* Al5AgSe8(101) surface (space group #111), top layer Se, then Se and 2 Al, from the bulk band edges: HSE06 ionization potential (IP) 6.10 eV